r2SCAN meta-GGA run on ZrTi3N4(100) slab (I4/mmm), 8.6 Å thick film finished: work function = 2.4 eV
HSE06 hybrid DFT run on Cu5Zn2Al, (100)-oriented film, t_film ≈ 7 Å, surface ∥ parent {110}_tet finished: work function = 4.3 eV
r2SCAN meta-GGA run on MgYAuCu(110) slab (F-43m), 4.7 Å thick film finished: surface energy = 1.1 J/m2
HISS run on ScNiZn3 (Pm-3m), neutral zinc-on-nickel antisite defect (Zn_Ni), simulation box of 30 atoms finished: density of states within about 0.4 eV of the Fermi level = 0.338 states/eV per atom
r2SCAN meta-GGA run on Ti2Ni3Si4 (P2_1/c), zirconium atom occupying a titanium lattice site (Zr_Ti), 1 in every 8 substituted finished: substitution energy = -0.3 eV
HSE06 hybrid DFT run on Sc5AlN6 (Cmmm) finished: formation energy = -1.9 eV/atom
DFT (PBEsol) run on CoPt3Cu2(110) slab (Pmm2), 6.5 Å thick film finished: magnetic moment = 0.5 μB/atom
DFT (PBEsol) run on Fe7Co (P-6m2) (remark: doubtful: the cells may be in different spin or electronic states, so their differences needn't come from the stated change) finished: density of states within about 0.4 eV of the Fermi level = 1.366 states/eV per atom